Calculated properties

tetragonal (P42/nmc) Hf0.5Zr0.5O2 with Sr on 3.12% of the cation sites and compensating vacancies on 1.56% of the O sites (clamped to the polar phase's (001) plane at -2% biaxial strain, in its own lowest orientation, one quasi-random Zr16Hf15SrO63 cell) was studied in r2SCAN+rVV10, where its mean Z* of Sr equals 2.63 e, its mean Z* of Hf equals 5.27 e, its mean Z* of Zr equals 5.39 e and its mean Z* of O equals -2.66 e.